crystal, system, theory, remark, result
arsenic on the gallium site near the HfO2/GaAs(110) interface, "depth 1.1 Å into GaAs from interface 2 (bottom GaAs(110)/HfO2 interface), bonded to 3 As and 1 O", DFT-HSE06, one site in one model; one charge is only metastable; includes a wider rearrangement of the stack; the defect moves or rebonds away from this site; not converged with the cell's size; this method missed its lab check; includes rebonding, vertical level above valence band of GaAs (charge -2 to -3) 1.98 eV; relaxation energy after the vertical transition (charge -2 to -3) 0.52 eV; vertical level above valence band of GaAs (charge -3 to -2) 0.74 eV; relaxation energy after the vertical transition (charge -3 to -2) 0.73 eV; mass-weighted displacement ΔQ between the charge states (-2/-3) 8.3 amu^½ Å
ScF3(100) at its sixfold site, "reaction ScI* + 2 F* → Sc vacancy + ScF2I(g) at a top Sc atom (originally bonded to 6 F), 1.62 nm² cell", rev-vdW-DF2//r2SCAN+rVV10, not checked against measurements; includes a rearrangement of the surface; the vacancy's form may be peculiar to r2SCAN+rVV10, desorption energy of the etch product 4.29 eV